Simulation summary

| Crystal | System | Functional | Remark | Cu 2p3/2 core-level binding energy (CLBE, Fermi-level reference, aligned to one measured peak) [eV] | Cu 2p3/2 CLS relative to the substrate component [eV] | Initial-state term of ΔE_B(Cu 2p3/2) relative to the substrate line [eV] | Final-state relaxation term in BE(Cu 2p3/2) − BE(substrate Cu 2p3/2) [eV] |
|---|---|---|---|---|---|---|---|
| uncovered (111) face of copper | surface Cu atom (bonded to 9 Cu, and to Co of the adsorbate; level with the adsorbate-free surface's top heavy atom) beside intact adsorbed CoCp(CO)2, coverage 1.14 per nm² | r2SCAN ΔSCF on r2SCAN+rVV10 geometries | its lab check passed, but had no case like this | 932.61 | -0.19 | -0.31 | 0.12 |